orthorhombic Al₄N₃As (Amm2) by GGA-PBEsol => cell volume per atom 13 Å³/atom
cubic Ni₂CoFeV₁₂ (Fm-3) by revPBE => cell volume per atom 13 Å³/atom